First-principles data

compound	space group	system	method	remark	result	measured
Ag4Ti2SeSTe4	Cm, monoclinic	-	HISS+SOC	-	directional harmonic mean hole mass ⟨1/m_h*⟩⁻¹ 0.527 mₑ	-
Ca3SiO5	P-43m, cubic	-	hybrid DFT (HSE06)	-	ΔH_f -3.07 eV atom⁻¹	Ca3SiO5 (phase not stated): formation enthalpy -688 kcal/mol (298 K)
WCo2	Immm, orthorhombic	-	DFT (PBEsol)	-	volumetric mass density 14.10 g/cm^3; mean NN distance 2.518 Å; unit cell dimension a 2.607 Å; unit-cell edge length b 3.536 Å; unit-cell parameter c 7.712 Å; mean bond length between the Co site and its 12 nearest neighbours 2.557 Å	-
CdZn3Se4	R3m, rhombohedral	under biaxial strain of +2.4% in the (11-20) plane	PET-OMAD-S (machine-learned potential)	-	mean atomic volume 24.4 Å³ per atom	-
SrCrO4	I41/amd, tetragonal	-	hybrid DFT (HSE06)	-	conduction-band effective mass 1.37 mₑ	-
Rb2TeBr3Cl3	Cm	-	hybrid DFT (HSE06)	-	ΔH_f -1.25 eV atom⁻¹	-
zinc-blende BP	F-43m	-2% uniaxial strain along [110]	DFT (PBEsol)	-	static dielectric constant 9.5	unstrained BP (cubic, F-43m): static permittivity 11 (298 K)
Ba2Sn	I4/mmm, tetragonal	-	DFT (r2SCAN)	doubtful: it relaxed to a cell whose proportions differ from the given one's by over 8%	ΔH_f -0.53 eV atom⁻¹	-